## O-atom loss on electron ionization of gaseous MnOCl (products: MnCl⁺ + O + 2 e⁻)
r2SCAN-D4//ωB97X-D3(BJ) results
remark: not checked against measurements
thermochemical threshold at 0 K: 12.19 eV

## the gas-phase ion-pair formation e⁻ + GeH2MeCl → GeHMeCl⁺ + H⁻ + e⁻
CCSD(T)//ωB97X-D3(BJ) results
remark: not checked against measurements
thermochemical threshold at 0 K: 10.26 eV

## dissociative electron attachment to gas-phase ZnCl(NSi<sub>2</sub>H<sub>6</sub>) yielding Cl⁻ and Zn(NSi<sub>2</sub>H<sub>6</sub>)
CCSD(T)//ωB97X-D3(BJ) results
remark: not checked against measurements
thermochemical threshold at 0 K: 1.06 eV

## formation of the OH⁺ fragment ion via e⁻ + Nb(OH) → Nb + OH⁺ + 2e⁻ in the gas phase
r2SCAN-D4//ωB97X-D3(BJ) results
remark: not checked against measurements
thermochemical threshold at 0 K: 17.64 eV

## the gas-phase dissociative electron attachment e⁻ + SiMe3(Me-amd) → SiMe3 + Me-amd⁻, Me-amd: N,N'-dimethylacetamidinato
r2SCAN-D4//ωB97X-D3(BJ) results
remark: not checked against measurements
thermochemical threshold at 0 K: 2.17 eV

## gas-phase dissociative ionization e⁻ + Bi(OMe) → Bi⁺ + OCH3 + 2 e⁻
ωB97M-V//ωB97X-D3(BJ) results
remark: not checked against measurements; an atom's spin-orbit lowering may be too small
thermochemical threshold at 0 K: 9.38 eV

## dissociative electron attachment to gas-phase ReO<sub>2</sub>F yielding O⁻ and ReOF
PBE0-D3(BJ)//ωB97X-D3(BJ) results
remark: not checked against measurements
thermochemical threshold at 0 K: 5.39 eV

## gas-phase dissociative ionization e⁻ + PH2Me → PH2⁺ + CH3 + 2 e⁻
ωB97M-V//ωB97X-D3(BJ) results
remark: not checked against measurements
thermochemical threshold at 0 K: 12.74 eV

## dissociative electron attachment to gas-phase ZnH(NH<sub>2</sub>) forming NH<sub>2</sub>⁻ and ZnH
ωB97M-V//ωB97X-D3(BJ) results
remark: not checked against measurements
thermochemical threshold at 0 K: 2.96 eV

## gas-phase dissociative electron attachment e⁻ + PhCOOH → C7H5O2 (SMILES [O]C(=O)c1ccccc1) + H⁻, parent molecule: benzoic acid
r2SCAN-D4//ωB97X-D3(BJ) results
remark: not checked against measurements
thermochemical threshold at 0 K: 3.57 eV

## dissociative electron attachment to gas-phase SnCl<sub>2</sub>(CO) yielding Cl⁻ and SnCl(CO)
PBE0-D3(BJ)//ωB97X-D3(BJ) results
remark: not checked against measurements
thermochemical threshold at 0 K: 0.24 eV

## the gas-phase dissociative electron attachment e⁻ + AlH2(PH3) → AlH(PH3)⁻ + H
r2SCAN-D4//ωB97X-D3(BJ) results
remark: not checked against measurements
thermochemical threshold at 0 K: 2.03 eV

## gas-phase dissociative ionization e⁻ + Mo(OMe) → Mo + OCH3⁺ (rearranged) + 2 e⁻
r2SCAN-D4//ωB97X-D3(BJ) results
remark: not checked against measurements
thermochemical threshold at 0 K: 10.36 eV

## gas-phase dissociative electron attachment e⁻ + B(vinyl)Cl2 → B(vinyl)Cl⁻ + Cl
CCSD(T)//ωB97X-D3(BJ) results
remark: not checked against measurements; a ground state's spin is unsure
thermochemical threshold at 0 K: 4.38 eV

## the gas-phase dissociative ionization e⁻ + CF2CFCF2 → C2F3 + CF2⁺ + 2 e⁻, parent molecule: pentafluoroallyl radical
B2GP-PLYP-D3(BJ)//ωB97X-D3(BJ) results
remark: not checked against measurements
thermochemical threshold at 0 K: 14.54 eV

## gas-phase dissociative ionization e⁻ + SeH(NMe2) → SeH + NMe2⁺ + 2 e⁻
B2GP-PLYP-D3(BJ)//ωB97X-D3(BJ) results
remark: not checked against measurements; a ground state's spin is unsure; the ion is taken intact, though it has a lower isomer
thermochemical threshold at 0 K: 10.81 eV